Simulation summary

compound & symmetry & functional & result \\
\hline
La$_2$MnTiO$_6$ & P2$_1$/c, #14 & DFT-r2SCAN & density 6.24 g/cm³; energy above competing phases -17 meV/atom; cohesive energy 6.62 eV/atom \\
NaAuGe & Imm2 & DFT-r2SCAN & density 8.07 g/cm³; energy above competing phases -46 meV/atom; cohesive energy 3.12 eV/atom; states at Fermi level 0.26 per eV per atom \\
YCu$_4$Zn$_8$ & I4/mmm, #139 & DFT-r2SCAN & density 7.78 g/cm³; energy above competing phases 14 meV/atom; cohesive energy 2.65 eV/atom; states at Fermi level 0.41 per eV per atom \\
Ga$_4$C$_3$ & R-3m, #166 & DFT-r2SCAN & density 6.06 g/cm³; energy above competing phases 461 meV/atom; cohesive energy 4.42 eV/atom \\
Nd$_2$Co$_2$Al & Immm, #71 & DFT-r2SCAN & density 7.02 g/cm³; energy above competing phases 76 meV/atom; states at Fermi level 0.55 per eV per atom \\
Sc$_2$Rh$_3$Zn & P-3m1, #164 & DFT-r2SCAN & density 8.38 g/cm³; energy above competing phases -16 meV/atom; states at Fermi level 0.24 per eV per atom \\
BaGdCl$_5$ & C2/c, #15 & r²SCAN+rVV10 & density 4.37 g/cm³; energy above competing phases -6 meV/atom; cohesive energy 4.72 eV/atom \\
LiSc$_2$O$_3$ & Immm, #71 & DFT-r2SCAN & density 3.91 g/cm³; energy above competing phases 37 meV/atom; cohesive energy 6.23 eV/atom; states at Fermi level 0.25 per eV per atom \\
ScNb$_2$B$_6$ & P6/mmm, #191 & DFT-r2SCAN & density 5.79 g/cm³; energy above competing phases 19 meV/atom; cohesive energy 6.89 eV/atom; states at Fermi level 0.21 per eV per atom \\
MgZn3S4 & P-43m & r²SCAN+rVV10 & density 3.60 g/cm³; energy above competing phases 26 meV/atom; cohesive energy 3.51 eV/atom \\
La$_2$C$_2$Se & C2/c, #15 & DFT-HSE06 & density 5.83 g/cm³; energy above competing phases -48 meV/atom \\
Mn$_3$Se$_2$S$_4$ & Pbca, #61 & DFT-r2SCAN & density 4.22 g/cm³; energy above competing phases 87 meV/atom; cohesive energy 3.62 eV/atom \\
Tm3NiRhIn4 & No. 174 & r²SCAN+rVV10 & density 9.91 g/cm³; energy above competing phases 25 meV/atom; states at Fermi level 0.44 per eV per atom \\
TbAgSn & P6$_3$mc, #186 & DFT-r2SCAN & density 8.96 g/cm³; energy above competing phases -85 meV/atom; states at Fermi level 0.12 per eV per atom \\
TbAl$_2$Si$_2$ & P-3m1, #164 & vdW-DF-cx & density 4.50 g/cm³; energy above competing phases 13 meV/atom; states at Fermi level 0.33 per eV per atom \\
ruthenium(VI) oxide & P6$_3$22, #182 & DFT-r2SCAN & density 5.91 g/cm³; energy above competing phases 79 meV/atom; cohesive energy 4.53 eV/atom; states at Fermi level 0.33 per eV per atom \\
YCoGe & Pnma, #62 & DFT-r2SCAN & density 6.83 g/cm³; energy above competing phases 26 meV/atom; cohesive energy 4.87 eV/atom; states at Fermi level 0.46 per eV per atom \\
K$_3$DyNb$_2$O$_8$ & P-3m1, #164 & DFT-r2SCAN & density 4.03 g/cm³; energy above competing phases 25 meV/atom \\
Ti6Ge5 & Ibam & DFT-r2SCAN & density 6.19 g/cm³; energy above competing phases 15 meV/atom; cohesive energy 5.03 eV/atom; states at Fermi level 0.85 per eV per atom \\
Heusler LiAg$_2$Sn & Fm-3m, #225 & DFT-PBEsol & density 8.07 g/cm³; energy above competing phases -22 meV/atom; states at Fermi level 0.23 per eV per atom \\
Cu6ZnAl3 & P3m1 & DFT-r2SCAN & density 6.21 g/cm³; energy above competing phases 224 meV/atom; cohesive energy 3.55 eV/atom; states at Fermi level 0.34 per eV per atom \\
LaPd & Cmcm, #63 & DFT-r2SCAN & density 7.96 g/cm³; energy above competing phases -62 meV/atom; cohesive energy 4.86 eV/atom; states at Fermi level 0.71 per eV per atom \\
MgSn2O3 & Cmcm & DFT-r2SCAN & density 5.20 g/cm³; energy above competing phases 122 meV/atom; cohesive energy 4.60 eV/atom \\
Tm$_3$B$_5$O$_{12}$ & Pmna, #53 & DFT-r2SCAN & density 6.91 g/cm³; energy above competing phases 5 meV/atom \\